First-principles data

We ran LDA on Be$_{3}$HgSe$_{4}$ (space group P$\bar{4}$3m) and found that its energy of mixing from HgSe and BeSe in the F-43m structure is 81.89 meV/atom.